Computed values

Crystal & Symmetry & Case & lab value & Functional & Remark & Result \\
\hline
O$_{6}$SnSrZr$_{2}$ & R3 & - & - & PBEsol & doubtful: two programs disagree under PBEsol & harmonic average of the effective mass of holes over crystal directions 1.474 m_0 \\
Co$_{2}$Si$_{2}$V & I4/mmm & lattice fixed to that of Co$_{2}$ZrSi$_{2}$ & - & HSE06 & - & bulk modulus B 134 GPa \\
Pd$_{2}$Ti & I4/mmm & at a pressure of 15 GPa & - & SCAN & - & theoretical energy gap 0.00 eV \\
V2Ru3Ir3 & R-3m & +3.6% shear strain between [0001] and [11-20] & - & HSE06 & - & theoretical energy gap 0.00 eV \\
B4BiAsSb2 & Amm2 & +1.6% biaxial strain in the (001) plane & - & r2SCAN & - & energy at which optical absorption first reaches 10 per micrometre 2.521 eV; power reflection coefficient at 589 nm 35.65 %; n(589 nm) 3.961; extinction coefficient k at 589 nm 0.102; n(193 nm) 1.689; extinction coefficient k at 193 nm 3.210 \\
C$_{5}$H$_{8}$Te$_{3}$ & C2/c & - & - & LDA & - & m$_{e}$* 0.86 m_0 \\
Rb$_{3}$SbSeTe$_{3}$ & R3m & - & - & HSE06 & - & theoretical lowest direct bandgap 1.686 eV; harmonic average of the effective mass of holes over crystal directions 1.096 m_0 \\
Hf2NbTe6 & C2/m & - & - & MACE-MPA-0 (machine-learned potential) & doubtful: it includes the strain energy of another functional's geometry & formation energy -0.70 eV atom⁻¹ \\
molybdenum disulphide (MoS$_{2}$) & Pa$\bar{3}$ & at a pressure of 2 GPa & - & WC & doubtful & spin polarization around the Fermi energy -0.18 % \\
Si$_{4}$TiV & F222 & - & - & r2SCAN & - & near-Fermi-level density of states (DOS, window half-width ≈ 0.2 eV) 0.316 states/eV per atom \\
ZnN4H8Cl2 & C2/m & - & - & r2SCAN & - & formation energy -0.46 eV atom⁻¹ \\
Cl$_{6}$CsInPb & P312 & - & - & HSE06 & - & theoretical lowest direct bandgap 4.846 eV \\
Au$_{4}$Cu$_{5}$Ta & C2/m & - & - & AM05 & - & theoretical energy gap 0.00 eV \\
Au$_{2}$BiSn & Cm & - & - & PET-MAD-S 1.6 (machine-learned potential) & - & polycrystalline transverse sound velocity 1.171 km/s; elastic-constant Debye temperature T$_{D}$ 136.3 K \\
AlFeRu$_{2}$ & Fm$\bar{3}$m & biaxial ε$_{∥}$ = +0.8%, (110) plane & - & PBEsol+DMFT & not the ground state & max. long-lived d moment (PM state) 2.526 μ_B; largest instantaneous d-electron local moment 2.781 μ_B \\
stannite-type Cu2HgSnTe4 & - & - & - & optPBE-vdW & - & cell volume per atom 31.8 Å³/atom \\
Ag$_{2}$InSb & P2$_{1}$/m & - & - & r2SCAN & - & average distance from the Ag site to its 8 nearest neighbors 2.947 Å \\
ordered HgSnAs$_{0.5}$Sb$_{1.5}$ & C2 & - & - & vdW-DF2 & - & formation energy 0.12 eV atom⁻¹ \\
HfZr3Co4Pd4In4 & P-43m & - & - & r2SCAN & - & formation energy -0.52 eV atom⁻¹ \\
Co$_{3}$Fe$_{3}$Pd$_{4}$ & P3m1 & - & - & MACE-MPA-0 (machine-learned potential) & - & elastic stiffness c44 35.62 GPa; Poisson's ratio from the Hill-averaged bulk and shear moduli 0.359; longitudinal wave velocity of the polycrystalline aggregate 4.741 km/s; polycrystalline transverse sound velocity 2.224 km/s; elastic-constant Debye temperature T$_{D}$ 314.2 K \\
BeCd$_{3}$Mg$_{2}$Te$_{6}$ & P3m1 & -1.5% biaxial strain parallel to (0001), zero out-of-plane strain & - & PBEsol & - & harmonic average of the effective mass of holes over crystal directions 0.277 m_0; ΔE vs. the undeformed cell 4.515 meV atom⁻¹; direction-averaged in-plane stress σ$_{ip}$ (positive for tension) -1.450 GPa \\
ferroelectric LiTaO3 & R3c & - & density = 7.45 g/cm³ (3m, single crystal), a = 5.154, c = 13.784 Å (298 K, melt Ta/Li ratio 1.000) & PBEsol & - & calculated density 7.442 g/cm3; nearest-neighbor distance averaged over all atoms 1.945 Å; cell parameter a 5.144 Å; lattice parameter c 13.78 Å; d$_{min}$(Ta–any atom) 1.922 Å \\
ordered Mg$_{0.25}$Zn$_{0.25}$Hg$_{0.5}$Se$_{0.25}$Te$_{0.75}$ & Aem2 & - & - & vdW-DF2 & doubtful: it includes the strain energy of another functional's geometry & formation energy -0.36 eV atom⁻¹ \\
AuPd$_{2}$Pt & P4/mmm & biaxial ε$_{∥}$ = +1%, (001) plane & - & HSE12s+SOC & doubtful & ΔE vs. the undeformed cell 1.311 meV atom⁻¹ \\